* *N(CH$_{3}$)$_{2}$ + *O → *CH$_{3}$NCH$_{2}$ + *OH on Ru(0001): harmonic transition-state theory on r2SCAN+rVV10//rev-vdW-DF2 (remark: the same calculation in rev-vdW-DF2 missed its lab check on barriers) lg(k$_{f}$/s⁻¹) at 200 °C, site-normalised, unit coverages -1.4, lg(k$_{f}$/s⁻¹) at 300 °C, site-normalised, unit coverages 1.0, lg(k$_{f}$/s⁻¹) at 400 °C, site-normalised, unit coverages 2.8, log10(k$_{rev}$/s⁻¹) at 300 °C, per site at unit coverages 4.5
* decomposition of surface-bound MoOCl to surface-bound MoO and chlorine adatom on Mo(111): harmonic transition-state theory on rev-vdW-DF2 (remark: this method missed its lab check on barriers) base-10 logarithm of the forward reaction rate constant in s⁻¹ at 200 °C 9.3, base-10 logarithm of the forward reaction rate constant in s⁻¹ at 300 °C 10.0, base-10 logarithm of the forward reaction rate constant in s⁻¹ at 400 °C 10.4, log10(k$_{rev}$/s⁻¹) at 300 °C, per site at unit coverages 10.0
* elementary step Rh(CH$_{2}$CHCH$_{2}$)$_{3}$* → Rh(CH$_{2}$CHCH$_{2}$)$_{2}$* + CH$_{2}$CHCH$_{2}$* on Rh(111) at an H precoverage of 5.1 nm⁻², 1.57 nm² cell: harmonic transition-state theory on optB88-vdW//rev-vdW-DF2 (remark: the same calculation in rev-vdW-DF2 missed its lab check on clean surfaces' barriers; only an estimate, as no saddle converged; may be too fast, as any rise to the separated fragments isn't counted) base-10 logarithm of the forward reaction rate constant in s⁻¹ at 200 °C 10.4, base-10 logarithm of the forward reaction rate constant in s⁻¹ at 300 °C 10.9, base-10 logarithm of the forward reaction rate constant in s⁻¹ at 400 °C 11.3
* *Ir(CH$_{2}$CHCH$_{2}$) + *O → *Ir(CH$_{2}$CCH$_{2}$) + *OH on Ir(211): harmonic transition-state theory on rev-vdW-DF2 (remark: this method missed its lab check on barriers) lg(k$_{f}$/s⁻¹) at 200 °C, site-normalised, unit coverages -3.7, lg(k$_{f}$/s⁻¹) at 300 °C, site-normalised, unit coverages -0.9, lg(k$_{f}$/s⁻¹) at 400 °C, site-normalised, unit coverages 1.2, log10(k$_{rev}$/s⁻¹) at 300 °C, per site at unit coverages -0.3